First-principles data

monoclinic Zr2Ta4Mo2Si3Ge in C2 by DFT (r2SCAN) -> a 8.827 Å, cell parameter along the b axis 8.766 Å, c 5.137 Å, crystallographic density Dx 10.49 g/cm³, ⟨dNN⟩ 2.610 Å, interaxial angle β in the conventional cell 90.01 °
tetragonal ZrIrAs in P4/nmm by DFT (r2SCAN) -> volume per atom 20 A^3/atom
hexagonal Ba4Co2AuZn in P-6m2 by DFT-PBEsol -> magnetic moment 0.1 μB per atom
Pb7Se5Te2 in R3m by DFT-PBEsol -> volume per atom 38 A^3/atom
orthorhombic ZrRhP in Pnma by DFT (r2SCAN) -> electronic density of states near the Fermi level (within about 0.4 eV) 0.231 states/eV per atom
monoclinic CaMnCl4 in P2/m by r²SCAN+rVV10+SOC -> calculated E_gap 3.3 eV
orthorhombic Cr2Fe3Sn3 in Pmmm by DFT (r2SCAN) -> magnetic moment 1.5 μB per atom
rhombohedral CaGeH6 in R-3 by WC -> volume per atom 9 A^3/atom
Al2B2N3As in Imm2 by r²SCAN+rVV10 -> conduction-band effective mass 0.50 m₀
tetragonal Li3MgTl4 in P-4m2 by DFT-PBEsol -> ΔEf -0.1 eV/atom
C14H4Br10 in P-1, at 3 GPa by rVV10 -> conduction-band effective mass 0.60 m₀
TiMo3N4 in P2/m, +4.5% biaxial strain in the (001) plane by DFT (r2SCAN) -> calculated E_gap 0.0 eV